Computed values

substitutional hafnium (Hf_Ga) near the interface in an amorphous HfO₂-on-InGa₃Zn₂O₈ stack, both layers amorphous, a-InGa₃Zn₂O₈ side, 3.8 Å from interface 1, site with 5 O nearest neighbors by HSE06 (remark: one site in one model) -> total spin magnetisation in charge state +1 0.00 Bohr magnetons, shortest bond length of the Hf atom, to O, charge state +1 2.046 angstrom, IAO partial charge on Hf (charge state +1) 1.62 e
interstitial O near the a-HfO₂/a-In₂O₃ interface, 0.3 Å from interface 2 in a-HfO₂, coordinated by 1 Hf and 2 O in the +2 charge state and by 3 Hf in the -2 charge state by HSE06 (remark: one site in one model; its depth differs with its charge) -> total spin magnetisation in charge state -2 0.00 Bohr magnetons, shortest bond length of the O atom, to Hf, charge state -2 2.018 angstrom, IAO partial charge on O (charge state -2) -0.73 e
Al vacancy near the interface of Si₃N₄ deposited on the polar faces of Al₀.₂₅Ga₀.₇₅N, Al₀.₂₅Ga₀.₇₅N side of interface 1 (metal face (0001), against Si₃N₄), 5.8 Å deep, coordinated by 4 N by HSE06 (remark: one site in one model; the defect moves or rebonds away from this site) -> total spin magnetisation in charge state +1 0.00 Bohr magnetons, R_min(N-N) across the vacancy (charge +1) 1.28 angstrom
interstitial N near the a-Al₂O₃/a-InGaZnO₄ interface, 1.1 Å into the amorphous InGaZnO4 from interface 1, bonded to 1 Ga + 2 O at charge +3, bonded to 1 Al + 1 Ga + 1 O + 1 Zn at charge -1 by HSE06 (remark: one site in one model) -> total spin magnetisation in charge state +2 1 Bohr magnetons, shortest bond length of the N atom, to O, charge state +2 1.132 angstrom, IAO partial charge on N (charge state +2) 0.14 e, highest Hirshfeld atomic spin density, on N, q = +2 0.46 Bohr magnetons
O vacancy with added N near the interface of amorphous Al₂O₃ on β-Ga₂O₃(-201), in the amorphous Al₂O₃, 0.7 Å away from interface 2 by HSE06 (remark: one site in one model; the defect moves or rebonds away from this site) -> total spin magnetisation in charge state +3 0.00 Bohr magnetons, shortest bond length of the N atom, to O, charge state +3 1.420 angstrom, IAO partial charge on N (charge state +3) -0.18 e
As-vacancy defect near the interface of pseudomorphically strained In₀.₅Ga₀.₅As on InP(001), at a depth of 9.6 Å in the In₀.₅Ga₀.₅As from interface 2, with 2 Ga + 2 In as nearest neighbors by HSE06 (remark: one site in one model) -> total spin magnetisation in charge state -2 1 Bohr magnetons, shortest distance between neighboring atoms across the vacancy, Ga-In, charge state -2 2.75 angstrom, highest Hirshfeld atomic spin density, on Ga, q = -2 0.16 Bohr magnetons
V_N–2H complex near the interface of SiO₂ on the polar Al₀.₂₅Ga₀.₇₅N faces, interface 1: metal-face Al₀.₂₅Ga₀.₇₅N(0001)/SiO₂, 1.3 Å into Al₀.₂₅Ga₀.₇₅N by HSE06 (remark: one site in one model; the passivant doesn't stay bonded at the defect) -> total spin magnetisation in charge state -1 0.00 Bohr magnetons
substitutional aluminum (Al_Zn) near the interface in an amorphous Al₂O₃-on-InGaZn₄O₇ stack, both layers amorphous, a-InGaZn₄O₇ side, 1.5 Å from interface 2, site with 4 O nearest neighbors by HSE06 (remark: one site in one model) -> total spin magnetisation in charge state +1 0.00 Bohr magnetons, shortest bond length of the Al atom, to O, charge state +1 1.757 angstrom, IAO partial charge on Al (charge state +1) 1.29 e
interstitial O near the Al₂O₃/Ga-terminated GaAs(001) interface, 1.4 Å into the amorphous Al2O3 from interface 2, the lower cation-terminated (001) face of GaAs against Al2O3, bonded to 1 Al + 1 O at charge 0, bonded to 1 Al + 1 Ga at charge -2 by HSE06 (remark: one site in one model) -> total spin magnetisation in charge state 0 0.00 Bohr magnetons, minimum bond length at the O atom (O–O bond), charge state 0 1.484 angstrom, IAO partial charge on O (charge state 0) -0.50 e
a Ga vacancy with added H near the interface of Al2SiO5 on GaN(0001), 3.5 Å into the GaN from interface 1, the Ga face, (0001), of GaN against Al2SiO5 by HSE06 (remark: one site in one model) -> total spin magnetisation in charge state 0 2 Bohr magnetons, shortest bond length of the H atom, to N, charge state 0 1.025 angstrom, IAO partial charge on H (charge state 0) 0.31 e, highest Hirshfeld atomic spin density, on N, q = 0 0.74 Bohr magnetons
interstitial O near the interface of ZrO₂/SiO₂ on Si(001), 0.2 Å into the amorphous SiO2 from interface 3, the second interface of SiO2 with ZrO2, bonded to 1 O + 2 Zr at charge 0, bonded to 2 Zr at charge -2 by HSE06 (remark: one site in one model; the defect moves or rebonds away from this site; its depth differs with its charge) -> total spin magnetisation in charge state -1 1 Bohr magnetons, shortest bond length of the O atom, to Zr, charge state -1 2.011 angstrom, IAO partial charge on O (charge state -1) -0.56 e, highest Hirshfeld atomic spin density, on O, q = -1 0.51 Bohr magnetons
atomic phosphorus (one atom) on free-standing pristine ML 1H-WSe₂, at the transition state for permeation by HSE06-D3(BJ) on r2SCAN+rVV10 geometries (remark: bonds of the sheet break open) -> total spin moment Ms 1 Bohr magnetons, computed E_LUMO − E_HOMO at Γ (81 sheet atoms per periodic cell) 0.63 eV
V_O near the interface of orthorhombic HfO₂ with its (100) face on amorphous SiO₂, interface 2 + 0.3 Å into o-HfO₂, 2 hafnium + 1 silicon neighbours by HSE06 (remark: one site in one model) -> total spin magnetisation in charge state -1 1 Bohr magnetons, shortest distance between neighboring atoms across the vacancy, Si-Hf, charge state -1 2.82 angstrom, highest Hirshfeld atomic spin density, on Hf, q = -1 0.37 Bohr magnetons
atomic phosphorus (one atom) on free-standing pristine ML 1H-MoS₂, at the transition state for permeation by HSE06-D3(BJ) on r2SCAN+rVV10 geometries -> total spin moment Ms 1 Bohr magnetons, computed E_LUMO − E_HOMO at Γ (81 sheet atoms per periodic cell) 0.54 eV
one O₂ molecule on free-standing graphene with a V2 defect whose 4 edge carbons are exchanged for N, chemisorbed, molecule dissociated by r2SCAN+rVV10 (remark: one such state, which may not be the lowest) -> total spin moment Ms 0.00 Bohr magnetons
gallium vacancy near the interface of HfO₂ with the (0001) surface of GaN, GaN (000-1) N-face against HfO₂, interface 2, 1.6 Å into GaN, site bonded to 4 N by HSE06 (remark: one site in one model) -> total spin magnetisation in charge state -1 0.00 Bohr magnetons, R_min(N-N) across the vacancy (charge -1) 1.44 angstrom
substitutional B on the Si sublattice with added H, close to the interface of SiO₂ on Si(001) (model 2), in the amorphous SiO₂, 0.6 Å away from interface 1 by HSE06 (remark: one site in one model) -> total spin magnetisation in charge state 0 0.00 Bohr magnetons
C_Si defect near the polar-face SiO₂/4H-SiC interface, 1.3 Å into amorphous SiO₂ from interface 2 (C face, (000-1), of 4H-SiC), site bonded to 4 O by HSE06 (remark: one site in one model; involves a charge that breaks a bond of the interface's own) -> total spin magnetisation in charge state -2 0.00 Bohr magnetons, shortest bond length of the C atom, to O, charge state -2 1.248 angstrom, IAO partial charge on C (charge state -2) 0.79 e
gallium vacancy in the vicinity of the interface between a pseudomorphic Al₀.₅Ga₀.₅N layer and GaN(0001), 6.2-Å depth in GaN relative to interface 1, (0001) (Ga-polar) GaN face adjoining Al₀.₅Ga₀.₅N, bonded to 4 N atoms by HSE06 (remark: one site in one model; the defect moves or rebonds away from this site) -> total spin magnetisation in charge state +4 1 Bohr magnetons, R_min(N-N) across the vacancy (charge +4) 1.43 angstrom, highest Hirshfeld atomic spin density, on N, q = +4 0.41 Bohr magnetons
interstitial O near the SiO₂/Si₀.₅Ge₀.₅(001) interface, with Si₀.₅Ge₀.₅ strained to match Si, 1.7 Å deep in Si₀.₅Ge₀.₅ from interface 1, bonded to 2 Si in the 0 charge state and to 3 Si in the -2 state by HSE06 (remark: one site in one model) -> total spin magnetisation in charge state 0 0.00 Bohr magnetons, shortest bond length of the O atom, to Si, charge state 0 1.640 angstrom, IAO partial charge on O (charge state 0) -0.91 e
interstitial hydrogen near the interface between Si₄O₅N₂ and Si(001), 1.3 Å into the Si from interface 1, bonded to 1 N at charge +1, bonded to 1 Si at charge -1 by HSE06 (remark: one site in one model; its rebonding leaves an atom further out short of a bond) -> total spin magnetisation in charge state 0 1 Bohr magnetons, shortest bond length of the H atom, to Si, charge state 0 1.505 angstrom, IAO partial charge on H (charge state 0) -0.17 e, highest Hirshfeld atomic spin density, on Si, q = 0 0.50 Bohr magnetons
interstitial H near the HfO₂/Ga-terminated GaAs(001) interface, 4.4 Å into the amorphous HfO2 from interface 2, the lower cation-terminated (001) face of GaAs against HfO2, bonded to 1 O at charge +1, bonded to 2 Hf at charge -1 by HSE06 (remark: one site in one model) -> total spin magnetisation in charge state +1 0.00 Bohr magnetons, shortest bond length of the H atom, to O, charge state +1 0.967 angstrom, IAO partial charge on H (charge state +1) 0.38 e
an O vacancy with added NH near the interface of SiO2 on relaxed Si0.25Ge0.75(001), 0.0 Å into the amorphous SiO2 from interface 1 by HSE06 (remark: one site in one model) -> total spin magnetisation in charge state 0 0.00 Bohr magnetons
substitutional indium (In_Al) near the interface in an amorphous Al₂O₃-on-In₃GaZn₂O₈ stack, both layers amorphous, a-Al₂O₃ side, 5.3 Å from interface 1, site with 5 O nearest neighbors by HSE06 (remark: one site in one model) -> total spin magnetisation in charge state 0 0.00 Bohr magnetons, shortest bond length of the In atom, to O, charge state 0 1.944 angstrom, IAO partial charge on In (charge state 0) 1.33 e